Simulation summary

Q: What does LDA give for Mg$_{7}$Sc$_{7}$P$_{2}$Se$_{12}$ (space group P1) (two solute atoms far from each other)?
A: The N(E) within ~0.4 eV of E$_{F}$ is 0.498 states/eV per atom.

Task: estimate the PBEsol result for a substitutional Si impurity at the Al site (Si$_{\mathrm{Al}}$) in Hf$_{3}$AlN (space group Cmcm) (substituted fraction x = 1/6).
Answer: N(E) within ~0.4 eV of E$_{F}$ 0.489 states/eV per atom